Calculated properties

HSE06 predicts that a neutral oxygen self-interstitial in indium scandium oxide InScO3 [P63/mmc] (30 atoms per supercell) has a calculated widest gap near the Fermi level of 3.688 eV and a calculated gap between filled and empty levels of 3.688 eV.
vdW-DF gives ScIn3N4 [Pm] a calculated widest gap near the Fermi level of 0.908 eV and a calculated gap between filled and empty levels of 0.908 eV.
HSE06@PBE predicts that the (110) surface of hafnium tin sulfide HfSnS4 [Imma] (7.7 Å thin film) has a calculated smallest direct gap of 1.816 eV.
PBEsol gives ordered Ga0.4Al0.6P0.4As0.6(100) [Imm2] (7.9 Å thin film) a calculated band gap of 1.00 eV.
PBE+D3(BJ) predicts that zinc substituting for gallium (next to 1 Ga and 3 S) in ordered In0.5Ga0.5S0.5Se0.5 [P3m1] (on 1 of 8 sublattice sites) (remark: doubtful) has a net spin moment of the cell of 0.210 μB and a largest spin moment on one atom of 0.018 μB.
PBE+D3(BJ) gives a sheet of BiSbS3 [Cm] (2 layers) a cleavage energy of 0.34 J/m2.
LDA gives zinc substituting for gallium (site 2 of 3) in ordered In0.25Ga0.75S [P3m1] (on 1 of 12 sublattice sites) a calculated widest gap near the Fermi level of 0.805 eV and a calculated gap between filled and empty levels of 0.000 eV.
LDA predicts that intermetallic MoIr(11-20) [P-6m2] (5.5 Å thin film) has a work function of 4.81 eV.
PBE gives ordered Sc0.75In0.25N [Pm-3m] a hole mass (harmonic mean over directions) of 0.554 m_e, a highest zone-centre vibration of the computed cell of 518.6 cm⁻¹ and an energy of mixing from ScN and InN in the Fm-3m structure of 55.81 meV/atom.
CHGNet 0.3.0 (machine-learned potential) gives the (001) surface of FeB-type TiSi [Pnma] (10.0 Å film) a surface energy of 1.47 J/m2.
PET-OMat-S (machine-learned potential) gives Ti2CSi [Pmn21] a bulk modulus of 160 GPa.
PBEsol predicts that the (001) surface of strontium gold carbide Sr2AuC [Cmcm] (7.5 Å thin film) has a density of states within about 0.2 eV of the Fermi level of 1.273 states/eV per atom.
PBE predicts that antimony substituting for zirconium in ZrSeF2 [P4/mmm] (on 1 of 8 sublattice sites) has a substitution energy of 5.79 eV.
r²SCAN predicts that a neutral niobium-site vacancy in intermetallic NbW [Cmmm] (in the tungsten-rich limit, using a cell of 32 atoms) (remark: doubtful: it includes the strain energy of another functional's geometry) has a formation energy of 3.80 eV.
PBE predicts that InBN2 [Cm] (remark: doubtful) has a mean electronic relative permittivity of 8.016 and a long-wavelength refractive index (mean over directions) of 2.831.
PBEsol gives Fe substituting for Cu in Au3Cu [P4/mmm] (1 in 8) a density of states within about 0.4 eV of the Fermi level of 0.370 states/eV per atom, a spin polarisation near the Fermi level of -22.65 %, a net spin moment of the cell of 3.277 μB and a largest spin moment on one atom of 3.062 μB.